Computed values

Task: estimate the r2SCAN+rVV10 result for Se_ad on free-standing ML GaSe (remark: the same atoms are lower as another defect; such values missed their lab check).
Answer: double acceptor level (2−/−) above Ev 3.04 eV, double acceptor level (2−/−) below Ec -0.45 eV and (-1/-2) transition level referenced to vacuum -3.05 eV

Task: estimate the rev-vdW-DF2 result for an ordered monolayer of the thiol C8H18S (R-SH → RS* + ½ H2, R = octyl) on clean Cu(111) (molecules packed at 4.55 per nm², 1 to a cell) (remark: not checked against measurements).
Answer: work function of the bare surface 5.07 eV

Task: estimate the rev-vdW-DF2 result for an antiparallel bilayer of PtSe2 on HfS2 in AbC BaC stacking (sites lettered from the bottom, anions in capitals, strained to a common lattice) (remark: not checked against measurements; sensitive to the choice of valence shells).
Answer: relative stacking energy (AbC AcB set to zero) 15.79 meV per unit cell and vdW gap d_vdW (atomic plane to atomic plane) 3.077 Å

Q: What does RPBE//rev-vdW-DF2 give for the CO adsorbate on Mo(111) (remark: the same calculation in rev-vdW-DF2 missed its lab check on binding energies)?
A: The harmonic free energy of adsorption at 10 Pa and 200 °C is -0.25 eV, the harmonic free energy of adsorption at 10 Pa and 300 °C is -0.01 eV and the harmonic free energy of adsorption at 10 Pa and 400 °C is 0.23 eV.